Calculated properties

| Formula | Space group | System | Functional | Remark | ω_max(Γ) [1/cm] |
|---|---|---|---|---|---|
| BaFe2HfO6 | R3, #146 | - | MACE-MPA-0 (machine-learned potential) | without LO-TO splitting | 632 |
| CdSO3 | P21/m, #11 | cell parameters taken from PbSO3 | PBEsol | without LO-TO splitting | 912 |